Computed values

| compound | symmetry | case | method | remark | result |
|---|---|---|---|---|---|
| Zn_Hf defect near the interface between amorphous HfO$_{2}$ and the amorphous InGaZn$_{4}$O$_{7}$ beneath it | - | 1.0 Å from interface 2 in a-HfO$_{2}$, coordinated by 7 O | HISS | one site in one model; includes a wider rearrangement of the stack; involves a charge at which the stack's own anions bond to each other; not converged with the cell's size; the same calculation in HSE06 missed its lab check | (+2/0) charge transition level above the VBM of amorphous InGaZn$_{4}$O$_{7}$ 2.06 eV |
| (110) surface of germanium with every outermost atom terminated by a single hydrogen atom | - | etch step (*Ge)(*GeH)GeBr2 + HBr(g) → (*Ge)GeBr3 + *GeH2 (HBr breaking the Ge-Ge chain bond; once the site has reacted with 1 HBr), 1.36 nm² surface cell | RPBE//r2SCAN+rVV10 | not checked against measurements; other bonds change too | ΔE$_{rxn}$ from isolated reactants to product -0.45 eV |
| Ga$_{2}$O$_{3}$ in the amorphous phase | - | O atom (bonded to 3 Ga at 1.82 to 1.99 Å), melt-quench model no. 5, without defects | LAK on r2SCAN geometries | such values missed their lab check; a learned potential made the glass | ¹⁷O quadrupole coupling constant (C_Q) 5.04 MHz |
| BeSe | F$\bar{4}$3m, #216 | under (111)[$\bar{1}$$\bar{1}$2] shear, all other stress components relaxed | RPBE | the same calculation in r2SCAN missed its lab check | theoretical strength in shear τ$_{th}$ (first local maximum of the Cauchy stress) 12.7 GPa |
| AlAs | F$\bar{4}$3m, #216 | C substituting for As at the As core of a 90° Shockley partial, Burgers vector 1/6⟨112⟩, line along ⟨110⟩, glide plane (111), core structure: glide set, with the double-period reconstruction, one defect per 16.1 Å of line | r2SCAN meta-GGA | - | d$_{min}$(C–X) in bulk, X = any neighboring atom, charge state -1 2.02 Å; net charge on the carbon atom from Löwdin population analysis, for the bulk defect with total charge -1 -1.05 e |
| amorphous In-Ga-O with In:Ga = 2:1 | - | O atom (bonded to 3 In and 1 Ga; 2.75 Å from the defect) at an O vacancy holding two H (charge 0; as two H on metals; the missing O was bonded to 4 In; nearest metals In at 2.2 Å, In at 2.2 Å, In at 2.3 Å, In at 2.4 Å and Ga at 3.7 Å) | LAK on r2SCAN geometries | such values missed their lab check; a learned potential made the glass | ¹⁷O quadrupole coupling constant (C_Q) -2.54 MHz |
| the reactant complex of the gas-phase ligand exchange HfH3(CH3O) + BH3 → HfH4 + BH2OCH3 | - | singlet | ωB97M-V//ωB97X-D3(BJ) | not checked against measurements | H − H(separated reactants) at 298 K -228.9 kJ mol⁻¹ |
| isolated Mn adatom on Rh(111) under 3% biaxial compressive strain | - | - | DFT (PBEsol) | - | d(ad–Rh), shortest, most stable site 2.45 Å; Δz from the clean surface's topmost atom, at the most stable binding site 1.94 Å; Bader charge in the most favourable adsorption site 0.66 e; magnitude of the adatom's Hirshfeld magnetic moment (spin only) at the lowest-energy site 4.18 μ_B; energy in the hcp hollow less that in the fcc hollow -0.026 eV |
| hydroxylated m-ZrO$_{2}$(001) surface at a bridging OH coverage of 7.5 nm⁻² | - | band of the umbrella of CH3 bonded to Si (3 modes per cell) at the reacting site after the step O-H* + SiMe3(NMe2) → O-SiMe3* + HNMe2, cell area 1.1 nm² | r2SCAN+rVV10 | such values missed their lab check in r2SCAN+rVV10; the product may have lower forms | intensity-weighted band center in the harmonic approximation 1255 cm-1; ν̃_harm with H replaced by ²H 1001 cm-1 |
| SiO$_{2}$ layer on Si(001) (model no. 2) | - | Si dangling bond (backed by three Si, a centre of the Pb family) with added F near the interface, distance from interface 2 into the Si: 1.3 Å | HISS | one site in one model; shallow levels aren't counted; a lower structure may be missing | thermodynamically stable charge state across the entire band gap of Si 0.00 e |
| wurtzite BeO | - | interstitial K atom, lowest-energy structure on the migration pathway | DFT (PBEsol) | not checked against measurements | algebraically smallest eigenvalue of P$_{ij}$, the elastic dipole tensor, in the +1 charge state with E$_{F}$ at the valence-band edge (positive if the crystal expands) 30.3 eV; elastic dipole tensor, middle principal component, q = +1, E$_{F}$ at VBM, positive if the defect expands the lattice 33.1 eV; elastic dipole tensor, max. principal value (q = +1, E$_{F}$ at VBM, > 0 for expansion) 39.5 eV |
| H-terminated Ge(001)-(2×1) | - | neutral Bi atom on Ge's site, 1.28 nm² surface cell | r2SCAN+rVV10 | includes a rearrangement of the surface | average bismuth–host bond length in the first atomic layer of the surface 2.73 Å |